1. Si: silicon with 2 Sb added and 1 Si removed, in charge state +1, structure 4713d8: PBEsol energy from the start 0.28 eV